First-principles data

Boltzmann equation in PET-MAD (on a structure that the potential relaxed and DFT didn't) run on K1 Na1 O1 (P4/nmm), temperature: 300 finished: mean lattice thermal conductivity at 300 K by the Boltzmann equation in a learned potential = 2.00 W/(m K), lattice thermal conductivity in its best direction at 300 K by the Boltzmann equation in a learned potential = 2.30 W/(m K), lattice thermal conductivity in its worst direction at 300 K by the Boltzmann equation in a learned potential = 1.40 W/(m K), ratio of the best direction's lattice thermal conductivity to the worst's at 300 K by the Boltzmann equation in a learned potential = 1.64, mean lattice thermal conductivity with one isotope of each element at 300 K by the Boltzmann equation in a learned potential = 2.00 W/(m K), mean width of the phonons, as a share of their frequency, at 300 K by the Boltzmann equation in a learned potential = 6.4 %